DFT results

## single adsorbed Cu atom on Cu(100) surface-alloyed with Al to 25% of the top layer
transition-state theory on r²SCAN+rVV10 results
remark: not checked against measurements; the added element's arrangement is assumed; the prefactor is assumed, and may be tenfold off
rate constant kex(25 °C) per path for exchange with a surface atom: 0.00047 s⁻¹
rate constant kex(100 °C) per path for exchange with a surface atom: 0.74 s⁻¹
rate constant kex(250 °C) per path for exchange with a surface atom: 3200 s⁻¹
rate constant kex(400 °C) per path for exchange with a surface atom: 340000 s⁻¹